First-principles data

formula, space group, method, highest polar LO phonon frequency [cm⁻¹]
Ba2MgAsP, #36, r²SCAN and r²SCAN+rVV10, 319
BaAgZnF6, #5, r²SCAN and HSE06, 476